DFT results

## amorphous InGaZnO4 with a low mass density of 4.75 g cm⁻³, Ga atom (bonded to 4 O; 3.18 Å from the defect) at an O vacancy holding one H (charge +1; as H on metal; the missing O was bonded to 1 In, 1 Ga and 1 Zn; nearest metals Zn at 1.8 Å, Ga at 2.2 Å, In at 2.2 Å, Ga at 3.2 Å and Zn at 3.7 Å)
r²SCAN results
remark: not checked against measurements; a learned potential made the glass; without the cell's charged background, about 0.2 eV higher per unit of positive charge; with the core hole its sign may differ
Ga 1s XPS binding energy shift (initial-state approximation) referenced to the mean of all Ga sites in the defect-free film: 0.52 eV
ΔEB(Ga 1s, initial state) with respect to the same site in the defect-free cell: 0.35 eV